## a-ZrO2 covered by Ru
r²SCAN with HSE06 band edges results
remark: a learned potential made the glass; doubtful
hole injection barrier: 3.498 eV

## P6/mmm TaB2(0001) on P-4m2 AlGaAs2(112) [zincblende (110)]
r²SCAN+rVV10 results
shortest film–substrate distance: 2.53 Å
interfacial dipole shift: 0.69 eV

## SrSe (100) [Fm-3m] grown on HfZrO4 (001) [P21] [ferroelectric hafnia (100)]
r²SCAN+rVV10 with HSE06 band edges results
valence band offset ΔE_v (positive if lower in HfZrO4): 2.42 eV
conduction band offset ΔE_c (positive if lower in HfZrO4): -0.36 eV

## TiNi2Ga on β-Ga2O3(001)
r²SCAN with HSE06 band edges results
remark: this method failed its lab check
electron injection barrier: 0.05 eV
hole injection barrier: 4.14 eV

## TiIr3 (100) [Pm-3m] on top of ErSb (100) [Fm-3m]
r²SCAN+rVV10 results
ideal work of separation (W_sep): 3.12 J/m2
shortest film–substrate distance: 2.64 Å
Φ(TiIr3) − Φ(ErSb): 1.03 eV

## film of MoN (10-11) [P63mc] on BaSiN2 (010) [Cmce]
r²SCAN+rVV10 with HSE06 band edges results
remark: this method failed a lab check: a barrier's change between two metals on one substrate
electron injection barrier: 1.81 eV
hole injection barrier: 2.33 eV

## Bi in place of Si at the interface of TiSi(101) on Si(001), 1.69×10¹⁴ per cm²
DFT-HSE06 results
remark: a nearly equal site gives another shift; an idealized interface; the same calculation in r2SCAN failed its lab check
ΔE vs. main interface site (Si site, Si interior): 0.82 eV
solute energy relative to the main interface site (Si site, third atomic layer on the Si side): 0.38 eV
substitutional impurity energy in the second atomic plane of silicon, referenced to the principal interface site: 0.00 eV
impurity energy on the Si sublattice in the first atomic plane of TiSi, referenced to the principal interfacial site: -0.03 eV
site energy when replacing silicon in the interior of TiSi, with the main interface site taken as zero: 2.14 eV

## NbRh on GaSb(001)
r²SCAN with HSE06 band edges results
remark: this method failed its lab check
electron injection barrier: 0.32 eV
hole injection barrier: 0.22 eV

## Sn (100) coating on ScPO4 (100)
r²SCAN+rVV10 results
remark: this method failed a lab check: a work of adhesion's change between two substrates
separation work: 0.44 J/m2
metal–substrate work of adhesion W_a (not exceeding 2σ_metal): 0.44 J/m2
Young contact angle θ_Y: 105 degrees

## a-ZrO2 covered by Y3Os
r²SCAN with HSE06 band edges results
remark: a learned potential made the glass; doubtful
hole injection barrier: 4.371 eV

## K (110) coating on PtSi (111)
r²SCAN+rVV10 results
separation work: 1.33 J/m2
metal–substrate work of adhesion W_a (not exceeding 2σ_metal): 0.26 J/m2
Young contact angle θ_Y: 0 degrees
equilibrium interfacial distance d_0: 2.14 Å

## SrCuAs (10-10) [P63/mmc] grown on PrOCl (001) [P4/nmm]
r²SCAN+rVV10 with HSE06 band edges results
remark: 4f levels left out
valence band offset ΔE_v (positive if lower in PrOCl): 4.72 eV
conduction band offset ΔE_c (positive if lower in PrOCl): -0.64 eV

## Y2O3 (110) [Ia-3] on top of ZnTe (110) [F-43m]
r²SCAN+rVV10 results
ideal work of separation (W_sep): 0.51 J/m2
shortest film–substrate distance: 1.91 Å
interfacial dipole shift: -1.09 eV

## Co (0001) coating on RuSi (110)
r²SCAN+rVV10 results
equilibrium interfacial distance d_0: 2.04 Å

## YZn (110) [Pm-3m] on top of ZnSe2 (110) [Pa-3]
r²SCAN+rVV10 results
remark: this method failed a lab check: work of separation
ideal work of separation (W_sep): 3.31 J/m2

## Zn (0001) coating on TaN-terminated Ta2N (10−11)
r²SCAN+rVV10 results
separation work: 1.92 J/m2
metal–substrate work of adhesion W_a (not exceeding 2σ_metal): 1.15 J/m2
Young contact angle θ_Y: 0 degrees
equilibrium interfacial distance d_0: 1.98 Å